Simulation summary

[DFT (r2SCAN)] InAl3N3As (R3m): volume = 14.3 Å³/atom
[hybrid DFT (HSE06)] rhombohedral ordered Hf1.5Zr0.5Mo3Cr (R3m, No. 160): volume = 17.0 Å³/atom
[PET-OMat-S (machine-learned potential)] tetragonal cesium cadmium phosphide CsCd4P3 (P4/mmm, No. 123): shear modulus (Hill average) = 14.48 GPa, Young's modulus (Hill average) = 36.84 GPa, elastic constant C11 = 69.39 GPa, elastic constant C12 = 13.93 GPa, elastic constant C13 = 10.97 GPa, elastic constant C33 = 40.11 GPa
[WC] cubic intermetallic Pt3Al (Pm-3m, No. 221): volume = 14.7 Å³/atom
[HSEsol] tetragonal intermetallic MnIr8 (I4/mmm, No. 139): net moment = 0.09 μB/atom
[EAM (force field)] tetragonal intermetallic Au5Cu3 (P4/mmm, No. 123): volume = 15.1 Å³/atom
[DFT (r2SCAN)] tetragonal ordered In0.25Ga0.25Al0.5N (P-42m, No. 111), +2% biaxial strain in the (001) plane: lattice constant a = 4.649 Å, lattice constant c = 4.450 Å, density = 5.084 g/cm³, mean distance to the nearest neighbour = 1.956 Å, shortest distance from In to its first shell of neighbours = 2.126 Å, longest distance from In to its first shell of neighbours = 2.126 Å
[PET-MAD-S 1.6 (machine-learned potential)] monoclinic ordered MgSi0.5Ge0.5N2 (Pc, No. 7): shear modulus (Hill average) = 101.4 GPa, Young's modulus (Hill average) = 252.9 GPa, highest zone-centre vibration of the computed cell = 879.8 cm⁻¹, energy of mixing from MgSiN2 and MgGeN2 in the Pna21 structure = 0.732 meV/atom, Poisson's ratio (Hill average) = 0.247, longitudinal speed of sound in a polycrystal = 8.899 km/s